Task: estimate the MACE-MPA-0 (machine-learned potential) result for Ag4 Ni5 (I4/mmm) (remark: without LO-TO splitting).
Answer: maximum zone-center phonon frequency (no LO-TO splitting) 242 cm^-1

Q: What does PET-MAD-S 1.6 (machine-learned potential) give for MgZn3W4S16 (C2) (remark: without LO-TO splitting)?
A: The maximum zone-center phonon frequency (no LO-TO splitting) is 479 cm^-1.

Task: estimate the MACE-MPA-0 (machine-learned potential) result for Co1 Ir1 Ru1 Ti1 (F-43m) (remark: without LO-TO splitting).
Answer: maximum zone-center phonon frequency (no LO-TO splitting) 157 cm^-1

Task: estimate the optB88-vdW result for CsLuZnF6 (P312) (remark: without LO-TO splitting).
Answer: maximum zone-center phonon frequency (no LO-TO splitting) 471 cm^-1